DFT results

| formula | space group | system | method | remark | enthalpy of formation [eV/atom] |
|---|---|---|---|---|---|
| tetragonal PbMgP₂ | I4̄2d, #122 | - | DFT-PBEsol | - | -0.07 |
| rhombohedral ordered ZnSe₀.₂₅Te₀.₇₅ | R3m, #160 | - | DFT (r2SCAN) | doubtful: it includes the strain energy of another functional's geometry | -0.61 |
| orthorhombic TaHfCrC₃ | Imm2, #44 | - | optPBE-vdW | doubtful: it includes the strain energy of another functional's geometry | -0.49 |
| orthorhombic RhPtV₁₀ | Pmmm, #47 | SL with (m, n) = (1, 1) | DFT (LDA) | doubtful: it includes the strain energy of another functional's geometry | -0.25 |
| trigonal VTiN₂ | P3̄m1, #164 | SL with (m, n) = (3, 3) | DFT-PBEsol | - | -1.57 |
| hexagonal AgCuY₂O₄ | P6̄m2, #187 | SL with (m, n) = (1, 1) | DFT (r2SCAN) | - | -2.59 |
| tetragonal SnPd₄Ca₂GeSi₂ | P4mm, #99 | SL with (m, n) = (2, 2) | AM05 | doubtful: it includes the strain energy of another functional's geometry | -0.75 |
| rhombohedral Ti₄PtRh₂ | R3̄m, #166 | - | RPA@r2SCAN | - | -0.61 |
| tetragonal ZnAuMg₂Ba | I4mm, #107 | - | SevenNet-0 (machine-learned potential) | doubtful: it relaxed to a cell whose proportions differ from the given one's by over 8% | -0.41 |
| tetragonal U₂AsPS₂ | P4/nmm, #129 | SL with (m, n) = (1, 1) | DFT-PBEsol | - | -1.16 |
| orthorhombic Cu₂BeSiSe₂S₂ | Amm2, #38 | SL with (m, n) = (1, 1) | PET-MAD-S 1.6 (machine-learned potential) | - | -0.56 |
| monoclinic FeZnNa₂F₆ | C2/m, #12 | SL with (m, n) = (1, 1) | WC | doubtful: it includes the strain energy of another functional's geometry | -2.60 |